Computed values

1. Ca2AgIn [Fm-3m], neutral Ag-on-In antisite, 32-atom cell: r²SCAN density of states within about 0.4 eV of the Fermi level 0.579 states/eV per atom
2. Ag₂GaS₃ [#9]: PBEsol density of states within about 0.4 eV of the Fermi level 0.489 states/eV per atom
3. δ-Al₃Ni₂, lead-on-aluminum substitution (11-fold site), 1 of 18 replaced: r²SCAN+SOC density of states within about 0.4 eV of the Fermi level 0.257 states/eV per atom
4. Ti₃Ta₃GeSi₂ [#189]: PBEsol density of states within about 0.4 eV of the Fermi level 0.778 states/eV per atom, shear modulus (Hill average) 93.07 GPa, Young's modulus (Hill average) 239.6 GPa, elastic constant C11 305.9 GPa, elastic constant C12 115.8 GPa, elastic constant C13 146.9 GPa
5. AgAuTe [#12], sulfur-on-tellurium substitution, 25% S-doped: WC density of states within about 0.4 eV of the Fermi level 0.189 states/eV per atom
6. SnGe₆Si [#8], neutral tin vacancy (next to 2 Ge and 2 Si), 32-atom host supercell: revTPSS density of states within about 0.4 eV of the Fermi level 0.161 states/eV per atom
7. Y₃Fe₄Si₄ [#121], titanium-on-yttrium substitution, 1 of 9 replaced: MN15-L density of states within about 0.4 eV of the Fermi level 0.758 states/eV per atom
8. CaY₂HfP₄ [#10], neutral calcium vacancy, 32-atom host supercell: HISS density of states within about 0.4 eV of the Fermi level 0.219 states/eV per atom
9. WC-type molybdenum monocarbide, nickel-on-molybdenum substitution, 1 of 18 replaced: LDA density of states within about 0.4 eV of the Fermi level 0.314 states/eV per atom
10. Cu₂GeS₂Se [#44], tin-on-germanium substitution, 1 of 5 replaced: PBEsol density of states within about 0.4 eV of the Fermi level 0.107 states/eV per atom
11. TiNbGaAl [Pmmm], Zn substituting for Al, 1 in 8: r²SCAN density of states within about 0.4 eV of the Fermi level 0.524 states/eV per atom
12. LaPd4Se2 [P42/mnm]: PBEsol density of states within about 0.4 eV of the Fermi level 0.490 states/eV per atom